Calculated properties

1. rhombohedral Bi2Te3 (R-3m), Ge on Te's site, on the 6c site with 3 Bi + 2 Te neighbours at a mean 3.36 Å: DFT-HSE06 (remark: spin-orbit coupling matters here, and is left out; this method missed its lab check) transition level above valence band (+4/-2) 0.35 eV, transition level below conduction band (+4/-2) 0.51 eV
2. amorphous Ga-Zn oxide (Ga:Zn = 2:1), O atom (of a hydroxyl; neighbours Ga at 1.84 Å (which has 4 O), Ga at 1.93 Å (5 O); H at 1.008 Å; 1.01 Å from the defect) at interstitial H (charge +1; as a hydroxyl; nearest metals Ga at 2.3 Å, Ga at 2.5 Å, Ga at 2.5 Å, Ga at 2.7 Å and Zn at 2.8 Å), 1 eV broadening, energy scale calibrated to ZnO's measured peak: r²SCAN with a full core hole (remark: such values missed their lab check; a learned potential made the glass; includes a lasting rearrangement of the glass) onset of the O K-edge absorption (where the cross-section reaches 0.25 Mb) 534.12 eV, centroid of the O K-edge absorption (over 528 to 548 eV) 540.18 eV, peak energy of the O K-edge absorption (1st of 2 peaks) 536.2 eV, peak energy of the O K-edge absorption (2nd of 2 peaks) 538.6 eV
3. m-HfO2, Ta substitutional on Hf neighboring a Mg substitutional on Hf, charge 0, spin 1/2, about C1 symmetry, nucleus: O with 1 Mg at 2.16 Å and 2 Hf at 2.17 to 2.23 Å, with the most spin: r²SCAN on HSE06 geometries (remark: this charge is never the stable one) quadrupole coupling eQVzz/h of ¹⁷O -13.6 MHz, net spin on the atom (in its Voronoi cell) 0.787 electrons
4. second transition state (TS2) in the mechanism by which H3PO4 cleaves the Ga–P bond of Ga(OH)2(H2O)-PH2 (a cluster representing GaP) in water, 3 further explicit waters, etchant at 1 mol/L, a path on which the metal first binds the new group; at this point: H transfer: B3LYP-D4/C-PCM Ga-P distance (bond to the leaving group) 2.370 Å, magnitude of the imaginary frequency 1109 cm-1
5. dissociation C2H2* → CHC* + H* on the mixed Ru/Si-terminated RuSi(110) surface (CsCl structure) precovered with 9.3 SiCl per nm², surface cell area 0.97 nm²: rev-vdW-DF2 (remark: not checked against measurements; the surface itself rearranges; the layer rearranges into a lower form than its reference; an adsorbed state may be short-lived; the layer has a lower arrangement that the search missed; the products may have a lower form, or attract) reaction energy (each species adsorbed separately) 1.56 eV
6. Ia-3 phase of In2O3 with bromine incorporated at 1.04% of its oxygen sites (4.8×10²⁰ dopants per cm³), periodic charge-neutral doping, pristine r2SCAN lattice constants, SOC not included: LAK on r²SCAN geometries (remark: not checked against measurements) number of free electrons per dopant 1
7. Ru(Me-amd)2(CO)2 adsorbed on Ru(10-15) precovered with 10.6 B per nm², 1.69 nm² cell, Me-amd: N,N'-dimethylacetamidinate: RPBE//rev-vdW-DF2 (remark: the same calculation in rev-vdW-DF2 missed its lab check on clean surfaces; the surface itself rearranges; a bond is so stretched that an adsorbate may be little more than its pieces; an adsorbed state may be short-lived; the search may have missed a lower arrangement of the layer; the clean surface was searched harder than the layer; it binds differently on the clean surface) change in adsorption energy from the clean surface (positive if weaker) 1.12 eV
8. bare β-Si3N4(0001), Si atom (in SiH3; bonded to 3 H, and to N of the surface) of reacted Si2H6 (split into SiH2 (on N and Si), H (on Si) and SiH3 (on N and Si)), coverage 0.67 per nm²: HSE06 ΔSCF on r²SCAN+rVV10 geometries (remark: its lab check passed, but had no case like this; the surface is metastable, as it has a lower form; other products may be lower) core-level Si 2p3/2 binding energy (from the vacuum level of the adsorbate-free surface, calibrated to one measured line) 107.53 eV, core-level Si 2p3/2 binding-energy shift (relative to the substrate's own line) 0.72 eV
9. gaseous GaMe2(CH2Ph), name: (benzyl)dimethylgallium: G0W0@ωB97X-D3(BJ)//ωB97X-D3(BJ) (remark: not checked against measurements) binding energy of occupied level 20 (counted from the highest, with levels of like energy grouped) 25.2 eV, binding energy of occupied level 21 (counted from the highest, with levels of like energy grouped) 25.3 eV, binding energy of occupied level 22 (counted from the highest, with levels of like energy grouped) 26.3 eV
10. GaN, Mn substitutional on Ga neighboring a Ge substitutional on Ga, charge 0, spin 5/2, about C1 symmetry, nucleus: Mn with 4 N at 2.06 to 2.11 Å, part of the defect and with the most spin: DFT-HSE06 (remark: transition-metal guests' couplings missed their lab check; the orbital term is left out, and may be large) principal ⁵⁵Mn hyperfine value (smallest in size) -106 MHz, principal ⁵⁵Mn hyperfine value (middle in size) -107 MHz, principal ⁵⁵Mn hyperfine value (largest in size) -109 MHz, core-polarization part of the isotropic ⁵⁵Mn hyperfine coupling -224 MHz
11. wurtzite-phase Al0.86Sc0.14N(0001) layer between two aluminum (111) contacts held at the same potential, film thickness: 8 cation planes, alloy order: zigzag minority-cation chains, electrodes: fcc Al strained to the film, interfaces: abrupt, single domain, plane order: tail to head of P: r²SCAN+rVV10 (remark: not checked against measurements; an electrode reconstructed) mean cation Bader charge in cation plane 1 2.32 e, mean cation Bader charge in cation plane 2 2.32 e, mean cation Bader charge in cation plane 3 2.32 e, mean cation Bader charge in cation plane 4 2.32 e, mean cation Bader charge in cation plane 5 2.32 e, mean cation Bader charge in cation plane 6 2.32 e
12. cubic BN (#216), B on the N site, charge +3, spin 1/2, about C1 symmetry, nucleus: B with 3 N at 1.48 to 1.60 Å and 1 B at 1.67 Å, 1.67 Å from the atom with the most spin: PBEsol on HSE06 geometries (remark: this charge is never the stable one; the sign means little, as η is near 1) quadrupole coupling eQVzz/h of ¹¹B 1.59 MHz